Simulation summary

Within HSE06, a neutral Ti vacancy in cubic Rb2TiF6 [Fm-3m] (36-atom cell) is found to have a computed energy gap between occupied and unoccupied states of 2.341 eV, a total magnetic moment per cell of 2 μ_B and a highest spin moment of any atom of 0.754 μ_B.
A (110)-oriented surface of tetragonal TiTa2Ru4Al [P4/mmm] (10.9 Å film) was studied in PET-MAD-S 1.6 (machine-learned potential), where its surface energy equals 2.5 J/m².
Co substituting for Ni in tetragonal Zr2NiAl8 [P4/mmm] (1 in 4) was studied in PBEsol, where its substitution energy E_sub equals -0.2 eV.
A (101)-oriented surface of tetragonal Ta5Rh4Pd [P4/mmm] (8.4 Å film) was studied in MACE-MPA-0 (machine-learned potential), where its surface energy equals 2.4 J/m².